| Formula | Space group | Functional | K0 [GPa] |
|---|---|---|---|
| Pt3Co | No. 221 | r²SCAN | 244 |
| Zr3Te4 | No. 160 | r2SCAN+rVV10 | 48 |
| zinc nitride fluoride | No. 33 | r²SCAN | 43 |
| La3Mg2P2Se2 | R-3m | r2SCAN+rVV10 | 75 |